crystal  case  method  remark  result
non-crystalline In-Ga oxide of metal composition In:Ga = 2:1  O atom (bonded to 2 In and 2 Ga; 2.90 Å from the defect) at an O vacancy holding one H (charge -1; as H on metal; the missing O was bonded to 1 In and 2 Ga; nearest metals Ga at 1.7 Å, Ga at 1.9 Å, In at 1.9 Å, In at 3.2 Å and In at 3.3 Å)  LAK on r2SCAN geometries  such values missed their lab check; a learned potential made the glass; it may ionize in a larger cell; metals trap two of the electrons, and in HSE06 such forms are almost never as stable as charge +1  oxygen-17 quadrupolar coupling C_Q -2.36 MHz
amorphous InGaZnO_x (In/Ga/Zn molar ratio 1/4/1)  O atom (bonded to 1 In, 1 Ga and 1 Zn at 1.82 to 2.11 Å), melt-quench model no. 5, without defects  r2SCAN  such values missed their lab check; a learned potential made the glass  oxygen-17 quadrupolar coupling C_Q 5.32 MHz; quadrupolar asymmetry parameter ηQ 0.29